With DFT-r2SCAN, we obtain for Sr$_2$Pt$_7$ (space group #166) a CIELAB lightness of 83, an a* of 0.00, a b* of 4 and a metric chroma C*$_{ab}$ of 4.
Calculations on Mg$_6$Pt$_5$Au (space group #65) with DFT-r2SCAN yield a CIELAB lightness of 83, an a* of -1, a b* of 2 and a metric chroma C*$_{ab}$ of 2.